Calculated properties

We ran HSE06 hybrid DFT on $\mathrm{Cu_{i}}^{0}$ in Br2 Cl4 K2 W1 (space group #87) (36-atom cell) and found that its maximum spin magnetic moment on a single atom is 1.669 μB.

We ran DFT (PBEsol) on Au1 Sb1 Sn3 (space group #14) and found that its electronic density of states near the Fermi level (within about 0.4 eV) is 0.441 states/eV per atom.

When the (110) surface of V2NbTa2C5 (space group I4/mmm) (6.5 Å film) is calculated with r2SCAN meta-GGA, the WF is 3.7 eV.

When Sb5 Sc6 Se1(010) (space group #12) (18.3 Å film) is calculated with HSE06 hybrid DFT (remark: doubtful: it includes the strain energy of another functional's geometry), the surface energy γ is 1.1 J m-2.